orthorhombic AcBr2I (space group Cmcm), neutral bromine vacancy defect, 24-atom cell, chemical potentials of the pure elements by rVV10 => formation energy 4.04 eV
monoclinic ZrFe10Si2 (space group C2/m), neutral antisite iron on the silicon sublattice, 26-atom cell, chemical potentials of the pure elements by GGA-PBEsol (remark: doubtful: it relaxed to a cell whose proportions differ from the given one's by over 8%) => formation energy 1.68 eV